Compound; Case; Theory; Remark; Segregation energy from substitutional solution in bulk rhodium (negative when the solute is bound) [eV]
Al at the Σ9 (221)[1-10] symmetric tilt grain boundary in fcc Rh; substituting for Rh 3.6 Å from the boundary plane, one solute atom per 0.87 nm²; r²SCAN; this method missed its lab check; -0.09